DFT results

Zr2WSi2 (P4/mbm) by DFT (r2SCAN) => heat of formation -0.78 eV/atom
GeMoO2 (R-3m, rhombohedral) by DFT (PBEsol) => heat of formation -1.36 eV/atom
ordered Hf0.5Zr0.5NiGe2 (P4mm, tetragonal) by r²SCAN+rVV10 => heat of formation -0.58 eV/atom
HfSiTa (Pnma, orthorhombic) by DFT (r2SCAN) => heat of formation -0.74 eV/atom